{"formula": "LiCl2", "sg": "#2", "case": "(100) surface plane, film thickness 17.5 Å", "xc": "HSE06", "IP [eV]": 8.04}
{"formula": "RhPd2In4", "sg": "I4/mmm", "case": "neutral Pd vacancy, 28-atom cell", "xc": "r2SCAN", "average outward displacement of the defect's nearest neighbors [Å]": -0.035, "max. displacement of host atoms [Å]": 0.040}
{"formula": "Be2Re", "case": "(10-10) film, ca. 11 Å thick, outermost beryllium exchanged for hafnium", "xc": "LDA", "calculated energy band gap [eV]": 0.00}
{"formula": "rhombohedral perovskite potassium niobate", "case": "Cs atom occupying a K lattice site, 1/9 substitution", "xc": "PBEsol", "a [Å]": 5.683, "length of lattice vector c [Å]": 6.983, "avg. dopant–NN distance (12 neighbors) [Å]": 2.898, "per-atom volume change ΔV/V_0 [%]": 1.391}
{"formula": "Y6In3O2", "sg": "#139", "case": "(101) surface plane, film thickness 13.7 Å", "xc": "r2SCAN+rVV10", "mean density of states in a window of roughly ±0.2 eV centred on E_F [states/eV per atom]": 0.588}
{"formula": "Ag3CuAl3", "sg": "#107", "case": "(110) surface plane, film thickness 6.3 Å", "xc": "HISS", "remark": "doubtful: it includes the strain energy of another functional's geometry", "surface formation energy [J m-2]": 0.98}
{"formula": "CoTiRhSe4", "sg": "Cm", "xc": "MACE-MPA-0 (machine-learned potential)", "bulk modulus [GPa]": 79}
{"formula": "Ta2W3", "sg": "#166", "case": "neutral W-site vacancy (next to 4 Ta and 4 W), periodic cell with 35 atoms", "xc": "HSE06", "mean density of states in a window of roughly ±0.4 eV centred on E_F [states/eV per atom]": 0.451}